DFT results

With r2SCAN, we obtain for (V_N + O) near the interface of GaN(0001) with overlying HfO2 (1.5 Å deep in GaN, interface 1, Ga-face (0001) GaN/HfO2) (remark: one site in one model; not checked against measurements) an O binding energy at fixed charge state q = 0 (free-atom reference, positive = bound) of 7.61 eV.
With HISS, we obtain for an extra O atom at the dangling bond of a C atom bound to three Si atoms near the interface of SiO2 on the (0001) and (000-1) faces of 4H-SiC (at a depth of 0.9 Å in 4H-SiC, measured from interface 2 between its C face (000-1) and SiO2) (remark: one site in one model; the site was built around H, so may be tight; a lower structure may be missing; the passivant also bonds to other atoms; not checked against measurements) an O binding energy at fixed charge state q = -1 (free-atom reference, positive = bound) of 3.63 eV and a BE w.r.t. free O atom (positive = bound, E_F at 4H-SiC CB edge) of 3.63 eV.